Computed values

Formula, Space group, System, Method, Average volume per atom [Å3/atom]
Ta7W, Cmmm, -2% uniaxial strain along [100], EAM (force field), 17.6